Calculated properties

A neutral Ga vacancy (site 5 of 6) in Ga6N5As [Cm] (24-atom cell) was studied in r²SCAN+SOC (remark: doubtful: a label or description may not fit the structure that was computed), where its DOS near EF (about ±0.4 eV) equals 0.118 states/eV per atom.
AlB2N2P [I-4m2] was studied in r²SCAN+D3(BJ)-ATM, where its calculated minimum vertical band gap equals 1.566 eV.
Within PBEsol, intermetallic La3Rh4Ga2 [C2/m] is found to have an incompressibility of 103 GPa.
Within HSE06, the (100) surface plane of palladium zirconium arsenide (PdZrAs2) [P4/nmm] (7.7 Å film) is found to have a WF of 4.68 eV.
Within LDA, intermetallic Ta3Al [Cmcm] (remark: doubtful: it includes the strain energy of another functional's geometry) is found to have an E_form of -0.12 eV/atom. Experimentally, Ta3Al (phase not stated) has a formation enthalpy of -37.2 kJ/mol (298 K, Knudsen effusion mass spectrometry).
A neutral Ca vacancy (V_Ca) in calcium yttrium nickel arsenide (CaYNi2As2) [P-3m1] (24-atom cell, from the pure elements) was studied in PBEsol, where its formation enthalpy equals 3.84 eV.
Within r²SCAN+rVV10, Lu3Li3Se5S [Cm] is found to have a mean atomic volume of 21.3 A^3/atom.
Within MS-B86bl, Sn substituting for vanadium (Sn_V) in rutile vanadium dioxide [P4_2/mnm] (1 in 8) is found to have a DOS near EF (about ±0.4 eV) of 0.342 states/eV per atom, a spin polarization near EF of 99.72 %, a net spin magnetic moment per cell of 7 μ_B and a largest on-site spin moment of 1.392 μ_B.
Within PET-MAD-S 1.6 (machine-learned potential), Hf3C2Si [P6_3/mmc] is found to have an elastic tensor component C44 of 135.0 GPa and a Poisson's ratio (Hill) of 0.243.
intermetallic Ni2AuIn4 [R-3m] was studied in PET-OMat-S (machine-learned potential), where its elastic tensor component C44 equals 31.92 GPa, its Poisson's ratio (Hill) equals 0.350, its longitudinal acoustic velocity (polycrystalline average) equals 3.416 km/s, its transverse sound velocity vt of the polycrystalline aggregate equals 1.640 km/s and its Debye temperature ΘD from the average sound velocity equals 201.0 K.
An isolated sheet of SnW2S4Se2 [Cm] (1 layer) was studied in HSE06@PBE (remark: doubtful), where its ionization potential (IP) equals 5.74 eV.
lithium cyanide (LiCN) [Pnma] was studied in LDA (remark: doubtful), where its harmonic mean of the directional hole effective masses equals 8.117 m0.